Cu4OS [P-43m] by HSE => calculated smallest direct gap 2.404 eV
cadmium germanium diarsenide (CdGeAs2) [Amm2, orthorhombic], point defect Al_{Ge} (site 2 of 2), 1 in 8 by GGA-PBE => density of states within about 0.4 eV of the Fermi level 0.288 states/eV per atom
pyrite-type palladium diselenide by WC => density of states within about 0.4 eV of the Fermi level 0.555 states/eV per atom
L10 TiGa(110) slab [P4/mmm, tetragonal], 3.9 Å film by revPBE (remark: doubtful: it includes the strain energy of another functional's geometry) => surface energy 1.4 J/m²
TaWSSe3 [P3m1], neutral Se-on-S antisite, 24-atom cell by optB88-vdW => density of states within about 0.4 eV of the Fermi level 0.361 states/eV per atom
WNbS3Te [P3m1, trigonal], point defect V_{W}^0, 24-atom cell by PBE+D3(BJ) => mean outward shift of the defect site's first shell of neighbours 0.024 Å, largest shift of a host atom 0.087 Å
Ge2Si(100) slab [Imma, orthorhombic], 5.9 Å film, hydrogen-capped by r²SCAN => surface energy relative to the bulk and H2 molecules 0.264 J/m²
tetrataenite (NiFe), (110) face, 8.7 Å film by GGA-PBEsol => net moment 1.7 μB per atom
CoPt2NiSi2 [R3m] by GGA-PBEsol => density of states within about 0.2 eV of the Fermi level 0.329 states/eV per atom
BaBi2Cl8 [C2/m, monoclinic] by GGA-PBEsol => mean electron mass 0.63 electron masses
polar orthorhombic zirconium(IV) oxide(100) slab, 10.5 Å film by r²SCAN => ionization potential 7.6 eV
ordered CdS0.5Se0.5(110) slab [P4/mmm, tetragonal], 8.3 Å film by revPBE => work function 4.9 eV